{"formula": "wet chemical oxidation of the Ge-Si bond in SiGe (cluster model Ge(SiH3)(OH)2-SiH3) by HO2⁻ in water", "case": "3 extra explicit H2O, [etchant] = 1 M, multistep oxidation, not the lowest path found", "xc": "ωB97M-V/SMD//B3LYP-D4", "remark": "this method missed its lab check; ωB97M-V's barriers for Ge and SiGe are far above those from measured etch rates", "overall free-energy barrier ΔG‡ (25 °C, largest climb from the reactants or any earlier minimum) [kJ mol⁻¹]": 25.9}
{"formula": "V_O defect in amorphous In-Ga-Zn oxide, In/Ga/Zn = 4/2/3", "case": "site-averaged value", "xc": "DD-PBE0", "remark": "a learned potential made the glass; not checked against measurements; in r2SCAN it would probably ionise first at most sites; a larger cell would probably lower r2SCAN's barrier at most sites", "lowest one-hop vacancy diffusion barrier, q = 0 [eV]": 1.80}
{"formula": "silicon-I", "case": "zinc at a substitutional site, charge -1, spin 1/2, about Cs symmetry, nucleus: Zn with 4 Si at 2.35 to 2.50 Å, part of the defect, 2.5 Å from the atom with the most spin", "xc": "r2SCAN on HSE06 geometries", "C_Q(⁶⁷Zn) [MHz]": 31.9, "Voronoi spin population of the atom [electrons]": 0.113}
{"formula": "Ti–O bond cleavage in Ti(OH)3-OTi(OH)3 (a cluster model of TiO2) by H2O2 in aqueous solution with the reagent's O–O bond left intact", "case": "pathway with the entering group first bound to the metal, at 1 M etchant with 3 more explicit waters", "xc": "ωB97M-V/SMD//B3LYP-D4", "remark": "this method missed its lab check; the metal has fewer neighbors than in many solids, so may react far more easily than its film; the metal may hold too few waters; ωB97M-V's barriers on metals are below measured ones; forms with a further bridge, which can be much lower, were left out", "in vacuo electronic energy contribution to the free energy of activation at 25 °C [kJ mol⁻¹]": -58.8, "continuum solvation component of the Gibbs free energy barrier at 25 °C [kJ mol⁻¹]": 58.6, "zero-point energy contribution to the Gibbs free energy of activation at 25 °C [kJ mol⁻¹]": 1.6, "thermal enthalpy component of the free energy barrier at 25 °C [kJ mol⁻¹]": -6.3, "−TΔS‡ at 25 °C [kJ mol⁻¹]": 66.7}
{"formula": "beta-silicon nitride", "sg": "P63/m, hexagonal", "case": "boron-hydrogen pair (B_Si–H_i), charge -1, spin 1/2, about C1 symmetry, nucleus: Si with 4 N at 1.73 to 1.76 Å, 2.63 Å from the atom with the most spin", "xc": "DFT-HSE06", "remark": "this charge is never the stable one", "Voronoi spin population of the atom [electrons]": -0.001, "p-orbital spin population in the atom's PAW sphere [electrons]": -0.001, "integrated d spin density inside the atomic PAW sphere [electrons]": -0.001}
{"formula": "methylated amorphous SiO2 (a model of SiOCH), with 2.8 Si-CH3 and 1.4 OH per nm²", "case": "reaction O-H* + Ta(NtBu)(NMe2)3 → O-Ta(NHtBu)(NMe2)3* (Ta(NtBu)(NMe2)3 = (tert-butylimido)tris(dimethylamido)tantalum), 1.45 nm² cell", "xc": "r2SCAN+rVV10", "remark": "one patch of a glass that a learned potential made; the slab may have a lower form", "net Bader charge of the reacting H atom at the TS [e]": 0.56, "net Bader charge of the reacting Ta atom at the TS [e]": 2.56, "net Bader charge of the reacting N atom at the TS [e]": -1.35}
{"formula": "am-In2O3", "case": "O atom (bonded to 3 In; to 4 In without the defect; 3.29 Å from the defect) at an O vacancy (charge +2; the missing O was bonded to 3 In; nearest metals In at 2.1 Å, In at 2.5 Å, In at 3.3 Å, In at 3.4 Å and In at 3.5 Å)", "xc": "HSE06 on r2SCAN geometries", "remark": "such values missed their lab check; a learned potential made the glass; includes a lasting rearrangement of the glass", "C_Q(¹⁷O) [MHz]": -4.70}
{"formula": "vacant O site in a metal–insulator–metal structure of orthorhombic Hf0.5Zr0.5O2 and (111)-oriented TiN electrodes with 5.6 extra O atoms per square nanometer", "case": "orthorhombic Hf0.5Zr0.5O2 side of interface 2, 4.0 Å from the outer electrode plane, site with 2 Hf and 2 Zr nearest neighbors, sheet density 6.3×10¹³ cm⁻²", "xc": "LAK", "remark": "one site in one model; not checked against measurements", "formation energy at the Fermi energy of the electrode, using the O2 molecule as the chemical potential reference [eV]": 6.40, "ΔE(O at this site → O interstitial inside the metal electrode), negative if downhill [eV]": 7.87, "scavenging energy for moving this site's O into an existing N vacancy in the electrode (negative = favourable) [eV]": 1.56, "interface segregation energy of O from this site, nearer interface (negative if favourable) [eV]": 2.67}
{"formula": "gas-phase reaction MoOBr3 + NH3 → MoOBr2(NH2) + HBr", "xc": "transition-state theory on ωB97M(2)//PBE0-D3(BJ)", "remark": "not checked against measurements; the barrier from the reactants' complex may be much higher", "log10 k_eff (s⁻¹) per molecule at 100 Pa co-reactant pressure and 200 °C": -4.0, "log10 k_eff (s⁻¹) per molecule at 100 Pa co-reactant pressure and 300 °C": -2.9, "log10 k_eff (s⁻¹) per molecule at 100 Pa co-reactant pressure and 400 °C": -2.1}
{"formula": "Zn/Sn co-substituted wurtzite GaN with cation-site fractions of 16.7% Zn and 16.7% Sn", "case": "fully relaxed, single Ga32Zn8Sn8N48 SQS", "xc": "r2SCAN+rVV10", "remark": "not checked against measurements", "piezoelectrically stiffened longitudinal sound velocity along the c axis [km s⁻¹]": 7.45}
{"formula": "Si vacancy near the Si3N4/Si(001) interface", "case": "interface 2, 5.5 Å deep in Si, site with Si coordination number 4, μ_e at the VBM of Si, Si as the atomic reservoir", "xc": "HISS", "remark": "one site in one model; not checked against measurements", "ΔE_f, charge state 0 [eV]": 3.13, "ΔE_f, charge state -1 [eV]": 4.46, "ΔE_f, charge state -2 [eV]": 6.13}
{"formula": "reaction OsO(g) + e⁻ → Os⁺(g) + O⁻(g) + e⁻", "xc": "ωB97M-V//ωB97X-D3(BJ)", "remark": "not checked against measurements; a ground state's spin is unsure; spin-contaminated; lacks the spin-orbit correction", "thermochemical threshold E_th(0 K) [eV]": 11.78}
{"formula": "the gas-phase reaction Al(CH3CH(CH3)O)(CH3)2 + SiCl(OSiH3)3 → Al(CH3)2Cl + Si(OSiH3)3(OCH(CH3)2)", "case": "second reactant: a molecular model of a chloride; surface modeled: silica", "xc": "transition-state theory with Eckart tunneling on r2SCAN-D4//ωB97X-D3(BJ)", "remark": "not checked against measurements; overstated, as the saddle lies below the reactants", "decadic logarithm of the reaction rate constant in cm³ per molecule per second at 100 °C in the high-pressure limit": -15.8, "decadic logarithm of the reaction rate constant in cm³ per molecule per second at 200 °C in the high-pressure limit": -16.3, "decadic logarithm of the reaction rate constant in cm³ per molecule per second at 300 °C in the high-pressure limit": -16.6, "decadic logarithm of the reaction rate constant in cm³ per molecule per second at 400 °C in the high-pressure limit": -16.7}
{"formula": "pristine Mo(110)", "case": "bis(ethylcyclopentadienyl)ruthenium adsorbed on a full inhibitor layer of pyridine (bound by pyridine → C5H4N* + ½ H2; 4.6 per nm²), 1.54 nm² of surface per supercell", "xc": "transition-state theory on r2SCAN+rVV10", "remark": "not checked against measurements; with estimated vibrations", "activation energy of non-dissociative desorption at 250 °C (Arrhenius) [eV]": 0.66, "lg(A/s⁻¹) for desorption of the undissociated molecule, T = 250 °C": 18.2, "log10 of the molecular desorption rate constant in s⁻¹ at 150 °C": 10.3, "log10 of the molecular desorption rate constant in s⁻¹ at 250 °C": 11.9, "log10 of the molecular desorption rate constant in s⁻¹ at 350 °C": 12.9}
{"formula": "gas-phase dissociation InMe2(NMe2) → InMe2 + NMe2", "xc": "CCSD(T)//ωB97X-D3(BJ)", "remark": "not checked against measurements", "energy required to break the bond at T = 0 K [eV]": 2.80}
{"formula": "dissociative electron attachment to gas-phase SnH(CF3) producing SnH⁻ and CF3", "xc": "CCSD(T)//ωB97X-D3(BJ)", "remark": "not checked against measurements", "thermochemical threshold E_th(0 K) [eV]": 1.21}
{"formula": "Mg-doped tetragonal (P42/nmc) HfO2 with Mg on 3.12% of cation sites and compensating vacancies on 1.56% of O sites", "case": "coherent with the (001) plane of the polar phase at -1% biaxial strain, in its own most stable orientation, one SQS supercell (Hf31MgO63)", "xc": "r2SCAN+rVV10", "remark": "the tetragonal cell is distorted, and is tetragonal only on average", "average Z*_Born(Mg) [e]": 2.27, "average Z*_Born(Hf) [e]": 5.18, "average Z*_Born(O) [e]": -2.59}
{"formula": "face-centered cubic iridium", "case": "molybdenum at a substitutional site", "xc": "DFT-r2SCAN", "remark": "the same calculation in PBEsol missed its lab check", "diagonal component of the isotropic elastic dipole tensor, P_11 = P_22 = P_33 (positive for lattice expansion) [eV]": 2.3}
{"formula": "AlMe2Cl adsorbed on bare α-Al2O3(0001)", "case": "coverage 0.73 per nm², intact", "xc": "r2SCAN+rVV10", "net Bader charge of the adsorbate [e]": 0.08, "vacuum-level change caused by the adsorbate [eV]": -0.15}
{"formula": "the gas-phase ion-pair formation e⁻ + CF2ClCF2Cl → CF2ClCFCl⁺ + F⁻ + e⁻", "case": "parent molecule: 1,2-dichlorotetrafluoroethane", "xc": "CCSD(T)//ωB97X-D3(BJ)", "remark": "not checked against measurements", "thermochemical threshold E_th(0 K) [eV]": 10.32}
{"formula": "VSi2", "sg": "P6222", "case": "Pt on Si's site", "xc": "DFT-r2SCAN", "point-defect relaxation volume from a 243-site supercell calculation [Å^3]": 6.5, "separation between the defect atom and its nearest Si neighbour [angstrom]": 2.46, "Bader charge of the Pt defect atom [e]": -1.53}
{"formula": "appearance of Cl⁺ from gaseous CoOCl2 under electron impact (co-products: CoOCl + 2 e⁻)", "xc": "B2GP-PLYP-D3(BJ)//ωB97X-D3(BJ)", "remark": "not checked against measurements; the double hybrid and the other functionals disagree", "thermochemical threshold E_th(0 K) [eV]": 13.69}
{"formula": "gas-phase dissociative ionization e⁻ + Co(CO)(NO)(SMe2) → Co(CO)(NO)⁺ + Me2S + 2 e⁻", "xc": "B2GP-PLYP-D3(BJ)//ωB97X-D3(BJ)", "remark": "not checked against measurements", "thermochemical threshold E_th(0 K) [eV]": 8.55}
{"formula": "the gas-phase dissociative ionization e⁻ + P(NH2)2 → P(NH2) + NH2⁺ + 2 e⁻", "xc": "CCSD(T)//ωB97X-D3(BJ)", "remark": "not checked against measurements; a ground state's spin is unsure", "thermochemical threshold E_th(0 K) [eV]": 14.39}
{"formula": "Si-C hydrolysis step in acidic wet etching of low-k OSG (modeled by the SiF3-CH3 cluster) with aqueous H3O⁺", "case": "no further explicit waters, etchant at 1 mol/L, direct path with no adduct", "xc": "ωB97M-V/C-PCM//B3LYP-D4", "remark": "this method missed its lab check; with so few waters the separated reactants lie too high, so the etchant seems too reactive", "overall free-energy barrier ΔG‡ (25 °C, largest climb from the reactants or any earlier minimum) [kJ mol⁻¹]": 178.9, "lg(k/s⁻¹) per bond from Eyring theory at 25 °C and c(etchant) = 1 mol/L": -18.5}
{"formula": "amorphous Si28B24N54C8H10 cell representing SiBCN with 8 at.% H", "case": "reaction B-N + H2 → B-H + H-N of one molecule with one B-N bond, at one 1.49 Å bond picked as typical, with the attacked B bonded to 2 N and 1 C, and the leaving N to 1 B and 2 Si at angles of 104° and 129° to the bond, before the molecule comes", "xc": "r2SCAN+rVV10", "remark": "the glass is a bond-switching model", "Bader charge on the attacked B atom [e]": 2.17, "leaving N Bader charge [e]": -2.29}
{"formula": "H substituting for one Co atom at a depth of 3.8 Å in Si-terminated CoSi2(111)", "case": "H sits at the side of the vacancy, whose formation is included", "xc": "BEEF-vdW on rescaled rev-vdW-DF2 geometries", "remark": "the same calculation in rev-vdW-DF2 missed its lab check on pure metals; the thin clean slab is slightly more stable with its upper planes slid", "substitution energy (H taken from gaseous ½ H2, Co returned to ferromagnetic solid Co) [eV]": 2.72}
{"formula": "wurtzite zinc oxide", "case": "native oxygen interstitial, most favourable atomic arrangement for each defect charge", "xc": "DD-r2SCAN", "remark": "not checked against measurements", "lowest eigenvalue of the elastic dipole tensor in charge state +1, with the Fermi level at the VBM (positive for lattice expansion) [eV]": 11.8, "elastic dipole tensor, middle principal component, q = +1, E_F at VBM, positive if the defect expands the lattice [eV]": 13.4, "highest elastic dipole principal value for the defect with charge +1, Fermi level at the top of the valence band (expansion positive) [eV]": 16.1}
{"formula": "a-HfO2/a-InGaZn4O7 stack", "case": "Hf atom (bonded to 5 O at 2.00 to 2.29 Å and 1 F at 2.12 Å; bonded to the added F; 0.4 Å into the amorphous HfO2 from the interface) at an O vacancy with added F (charge +1; 0.3 Å into the amorphous InGaZn4O7 from the interface) in a stack", "xc": "r2SCAN ΔSCF on HSE06 geometries", "remark": "atoms' shifts narrowly missed their lab check; one small model of the interface; the frozen core made Hf's shifts 21% too large in test molecules", "Hf 4f core-level shift relative to the same atom in the defect-free structure [eV]": 0.47}
{"formula": "formation of MoONCl2* and Cl* from MoONCl3* on the Mo/N-terminated β-Mo2N(001) slab", "xc": "rev-vdW-DF2", "remark": "this method missed its lab check", "reaction barrier measured from the adsorbed reactant [eV]": 0.28}
{"formula": "Te_P point defect in unsupported 1L black phosphorus", "xc": "DFT-HSE06", "remark": "not checked against measurements", "formation energy when neutral (from solid Te and black P) [eV]": 1.43, "formation energy when neutral (with P from the monolayer itself and the rest from the elements) [eV]": 1.44}
{"formula": "Si dangling bond (backed by three O) with added H near the interface of SiO2 on Si(001) (model 2)", "case": "a-SiO2 side of interface 1, d = 2.6 Å", "xc": "DFT-r2SCAN", "remark": "one site in one model; a lower structure may be missing; the same calculation in HSE06 missed its lab check", "E_bind of H (isolated-atom reference, positive = stable against loss of the atom), same charge 0 with and without the atom [eV]": 4.26, "H detachment energy to a free atom (electron chemical potential at the Si valence band top, positive if bound) [eV]": 4.26, "E_b vs. free H atom (E_F at Si midgap, positive if bound) [eV]": 4.26, "binding energy E_b with respect to a free H atom (E_F at the Si CBM, E_b > 0 if bound) [eV]": 4.26}